DFT results

At the DFT (LDA) level, ordered Ta0.25Nb0.75P [C2] ([100] axis strained uniaxially by -1.5%) shows a volume of 15.2 Å³/atom.
According to DFT-PBEsol, ScYTa2O8 [C2] has a hole mass (harmonic mean over directions) of 1.982 m_e, a shear modulus (Hill average) of 70.77 GPa, a Young's modulus (Hill average) of 186.3 GPa, a Poisson's ratio (Hill average) of 0.316 and a longitudinal speed of sound in a polycrystal of 5.918 km/s.
According to DFT-PBE, Sr2ZrTiO6 [I4/m] has a formation energy of -3.21 eV/atom.
At the DFT-PBE level, Sr2RuSnO6 [I4/m] ([001] axis strained uniaxially by -0.8%) shows a magnetic moment of 0.20 μB/atom.
At the DFT-PBE level, Ba3Ti2SnO9 [P4/mmm] (at 8 GPa) shows an electron effective mass of 0.65 m_e.
According to DFT-PBEsol, ordered Cd0.75Zn0.25Te [Pm] has a hole mass (harmonic mean over directions) of 0.175 m_e.
According to EAM (force field), FePtPdNi [R3m] (under biaxial strain of +2% in the (10-10) plane, other dimensions fixed) has an energy relative to the unstrained cell of 11.82 meV/atom and a mean in-plane stress, positive in tension of 6.773 GPa.
At the DFT-PBE level, Co2NiSi6 [Immm] shows a lattice constant a of 3.800 Å, a lattice constant b of 5.374 Å, a lattice constant c of 11.39 Å, a density of 4.929 g/cm³ and a mean distance to the nearest neighbour of 2.317 Å.